Formula, Symmetry, Case, Functional, Result
orthorhombic CdZnTeSe, I212121, electrons in the conduction band, r2SCAN+SOC, absolute Seebeck coefficient S(T = 900 K) at doping level N = 1e+18 cm⁻³ -361 uV/K; absolute Seebeck coefficient S(T = 900 K) at doping level N = 1e+19 cm⁻³ -180 uV/K; absolute Seebeck coefficient S(T = 900 K) at doping level N = 1e+20 cm⁻³ -68 uV/K
orthorhombic MgTi2O5, Cmc21, positive charge carriers (holes), r2SCAN+SOC, absolute Seebeck coefficient S(T = 900 K) at doping level N = 1e+18 cm⁻³ 843 uV/K; absolute Seebeck coefficient S(T = 900 K) at doping level N = 1e+19 cm⁻³ 645 uV/K; absolute Seebeck coefficient S(T = 900 K) at doping level N = 1e+20 cm⁻³ 447 uV/K; absolute Seebeck coefficient S(T = 900 K) at doping level N = 1e+21 cm⁻³ 253 uV/K